Calculated properties

With DFT-HSE06, we obtain for aluminum incorporated on the hafnium sublattice complexed with yttrium incorporated on the hafnium sublattice in HfO2 (hafnia) in Pca2_1 (charge -1, spin 1/2, about C1 symmetry, nucleus: O with 2 Hf at 2.05 to 2.09 Å and 1 Y at 2.13 Å, 2.93 Å from the atom with the most spin) (remark: this charge is never the stable one; the electron may be partly the host's own) a ¹⁷O principal hyperfine coupling constant (smallest in magnitude) of -0.24 MHz, a ¹⁷O A-tensor eigenvalue of intermediate magnitude of -0.34 MHz, a ¹⁷O HFC principal value Aii (greatest in magnitude) of -10.0 MHz and a core contribution to the ¹⁷O Fermi contact term of 2.52 MHz. Calculations on the reaction O-WCl4* + H2 → O-WHCl3* + HCl (co-reactant's ligand exchange; following O-H* + WCl5 → O-WCl4* + HCl; the grafted W is bonded to one O and one OH of the surface) on α-cristobalite SiO2(101) with 4.9 single silanols per nm² (1.63 nm² cell) with HSE06-D3(BJ)//r2SCAN+rVV10 (remark: not checked against measurements) yield an adsorption energy before reaction (negative if bound) of -0.11 eV, a reaction energy ΔE, separated reactants → separated products of 0.80 eV, an E_rxn at the most stable site found (separated products vs. separated reactants) of 0.87 eV, a pre-desorption reaction energy, from separated reactants to adsorbed products of 0.55 eV and a product desorption energy of 0.26 eV. Calculations on an I atom (bonded to 3 La of the surface) of reacted SiH2I2 (split into H2ISi (on La and O) and I (on La)) on clean hexagonal La2O3(0001) (surface concentration Γ = 0.83 nm⁻²) with r2SCAN ΔSCF on r2SCAN+rVV10 geometries (remark: its lab check passed, but had no case like this; other products may be lower; a little less sure, as it converged slowly) yield an EB(I 3d5/2) (adsorbate-free surface E_vac = 0, calibrated to one experimental line) of 623.44 eV. Calculations on scandium incorporated on the aluminum sublattice complexed with interstitial nitrogen in AlN (aluminum nitride) (charge +1, spin 1, about Cs symmetry, nucleus: Sc with 6 N at 2.02 to 2.55 Å, part of the defect, 2.14 Å from the atom with the most spin) with DD-PBE0 on HSE06 geometries (remark: not checked against measurements) yield a CQ(⁴⁵Sc) of -40.1 MHz. Calculations on a surface Ti atom (bonded to 8 Si, and to F of the adsorbate; level with the adsorbate-free surface's top heavy atom) beside intact adsorbed SiF2 on bare C54-phase TiSi2(001) (surface concentration Γ = 0.64 nm⁻²) with r2SCAN ΔSCF on r2SCAN+rVV10 geometries (remark: its lab check passed, but had no case like this; the thin slab distorts; the surface is metastable, as it has a lower form; a bond of the surface opens) yield a Ti 2p3/2 core-level shift with respect to the substrate line of 0.68 eV, a Ti 2p3/2 initial-state shift vs. the substrate line of 1.08 eV and a relaxation contribution to the Ti 2p3/2 chemical shift with respect to the substrate peak of -0.40 eV. With HISS, we obtain for vanadium incorporated on the silicon sublattice in zinc-blende silicon carbide (total spin moment of 0 μB in the +1 charge state and 1 μB in the 0 charge state) (remark: such values missed their lab check) an emission FWHM at 0 K for electron capture in charge state +1 of 0.45 eV and a PL FWHM (0 K, hole capture, initial charge 0) of 0.43 eV. With r2SCAN-D4/SMD//B3LYP-D4, we obtain for acid hydrolysis of the Si–F bond in Si(OH)3-F by aqueous H3O⁺ (with 2 extra explicit water molecules and 1 M etchant, via an associative route) (remark: this method missed its lab check; probably too high, as the hydronium must stay beside the bond) an effective activation Gibbs energy at 25 °C (maximum rise above the lowest preceding minimum, reactants included) of 83.0 kJ/mol and a log10 of the Eyring rate constant per bond (s⁻¹) at 25 °C and 1 M etchant of -1.7. With transition-state theory on HSE06-D3(BJ)//r2SCAN+rVV10 with a CCSD(T) cluster correction, we obtain for the etch step (*N)2SiF2 + H2O(g) → (*N)SiF2(OH) + *NH (H2O breaking the Si-N back bond; once the site has reacted with 1 HF) on β-phase Si3N4 (10-10) surface functionalized with NH2 at 4.5 groups/nm² and NH at 4.5 groups/nm² (periodic slab with a lateral area of 1.32 nm²) (remark: r2SCAN+rVV10 missed its lab check on barriers; a lower path may exist) a log10 of the rate of passage through the TS in s⁻¹ per free site from the gas-phase reactant at 1 Torr and 250 °C of -12.8, a log10 of the rate of passage through the TS in s⁻¹ per free site from the gas-phase reactant at 1 Torr and 600 °C of -6.9, a log10 of the rate constant in s⁻¹ for reaction from the adsorbed state at 25 °C of -23.8, a log10 of the rate constant in s⁻¹ for reaction from the adsorbed state at 250 °C of -8.6 and a log10 of the rate constant in s⁻¹ for reaction from the adsorbed state at 600 °C of -0.6. Calculations on Pt–I bond scission of PtI* to Pt* + I* over Pt(111) with harmonic transition-state theory on optB88-vdW//rev-vdW-DF2 (remark: the same calculation in rev-vdW-DF2 missed its lab check on barriers) yield a lg(k_fwd/s⁻¹) at 200 °C of 7.9, a lg(k_fwd/s⁻¹) at 300 °C of 8.7, a lg(k_fwd/s⁻¹) at 400 °C of 9.2 and a lg(k_rev/s⁻¹) at 300 °C, site-normalised, unit coverages of 10.3. Calculations on an In atom (bonded to 5 O at 2.10 to 2.21 Å) in amorphous indium gallium oxide with an atomic In:Ga ratio of 1:2 (defect-free quenched configuration #8) with r2SCAN with semicore states (remark: such values missed their lab check, which had only other elements; a learned potential made the glass) yield a ¹¹⁵In NQCC (C_Q) of -217 MHz. With r2SCAN+rVV10, we obtain for a single Mo adatom on Ir(111) with a quarter monolayer of S (remark: not checked against measurements; the search for paths was incomplete; a lower route may have been missed; the adatom is metastable, as it's lower once it enters or rearranges the surface; it may sink or react before it hops; the added element's arrangement is assumed) an adatom migration barrier for hopping in the most favorable direction of 0.866 eV. With PBE0-D3(BJ)//ωB97X-D3(BJ), we obtain for the reactant complex of the gas-phase ligand exchange NbHCl4 + BH3 → NbH2Cl3 + BH2Cl (singlet) (remark: not checked against measurements) an enthalpy relative to the separated reactants at 298 K of -137.1 kJ/mol. With r2SCAN-D4//ωB97X-D3(BJ), we obtain for the gas-phase dissociative ionization e⁻ + guan → (CH3)2CHNCNCH(CH3)2 + NMe2⁺ (rearranged) + 2 e⁻ (parent molecule: the neutral radical of the N,N'-diisopropyl-2-dimethylamidoguanidinato ligand) (remark: not checked against measurements) a thermodynamic threshold (T = 0 K) of 6.66 eV. Calculations on the reaction La* + 3 Cl* + 2 Htfac(g) → La vacancy + LaCl(tfac)2(g) + 2 HCl(g) (tfac = trifluoroacetylacetonate) at a top La atom (originally bonded to 8 Cl) on LaCl3(10-10) (1.96 nm² cell) with r2SCAN+rVV10 (remark: this method missed its lab check on which materials etch) yield a ΔE_overall per atom removed of 4.06 eV. With RPBE on r2SCAN geometries, we obtain for hafnium diffusion by exchange with a vacancy in AlTi2N in P6_3/mmc (substituting for Al, as a complex with a vacant Al site) (remark: not checked against measurements) a solute–vacancy binding energy (positive = attractive) of 0.02 eV. With HSE06 on r2SCAN geometries, we obtain for a Ga atom (with a share of the trapped electrons; neighbours O at 1.83, 1.84 and 1.93 Å; nearest metal Ga at 2.35 Å; 1.66 Å from the defect) at an O vacancy holding one H (charge -1; as H on metal; the missing O was bonded to 3 Ga; nearest metals Ga at 1.7 Å, Ga at 2.0 Å, Ga at 2.2 Å, Ga at 3.0 Å and Zn at 3.3 Å) in amorphous InGaZnO4 (cooled at 3 K/ps) (remark: such values missed their lab check; a learned potential made the glass; metals trap two of the electrons, and in HSE06 such forms are almost never as stable as charge +1) a ⁷¹Ga C_Q of 19.4 MHz and an EFG asymmetry parameter η of 0.72.